Computed values

Formula, Symmetry, System, Functional, Remark, Result
Cr4N3, "I4/mmm, tetragonal", -, LDA, doubtful, electronic density of states near the Fermi level (within about 0.2 eV) 1.143 states/eV per atom; spin polarisation near the Fermi level 14.94 %; maximum spin magnetic moment on a single atom 1.995 μ_B
Ir2CoAl4, P4/mmm, -, MS1, -, electronic density of states near the Fermi level (within about 0.2 eV) 0.327 states/eV per atom; spin polarisation near the Fermi level 36.00 %; maximum spin magnetic moment on a single atom 0.922 μ_B
Pd4Si, P4/nmm, -, MS1, -, electronic density of states near the Fermi level (within about 0.2 eV) 0.390 states/eV per atom
TiBrI2, "Ama2, orthorhombic", under uniaxial strain of +1% in the [010] direction, rVV10, "doubtful: the k-mesh, or the interpolation on it, may be too coarse", electronic density of states near the Fermi level (within about 0.2 eV) 0.960 states/eV per atom; spin polarisation near the Fermi level 52.10 %; maximum spin magnetic moment on a single atom 0.149 μ_B
BiNiNb2, "P21/m, monoclinic", "(010) biaxial strain, ε = -0.5%", r2SCAN+SOC, -, electronic density of states near the Fermi level (within about 0.2 eV) 0.815 states/eV per atom; strain energy per atom 0.222 meV/atom; average in-plane stress (tensile positive) -0.520 GPa
PbPd7, "Fm-3m, cubic", at 8 gigapascals, r2SCAN+SOC, -, electronic density of states near the Fermi level (within about 0.2 eV) 1.079 states/eV per atom
CoB, Pnma, +0.75% biaxial strain in the (100) plane, PBEsol, -, electronic density of states near the Fermi level (within about 0.2 eV) 0.185 states/eV per atom; strain energy per atom 1.314 meV/atom; average in-plane stress (tensile positive) 3.920 GPa
CuLaO3, "R-3c, rhombohedral", -, r²SCAN, -, electronic density of states near the Fermi level (within about 0.2 eV) 0.251 states/eV per atom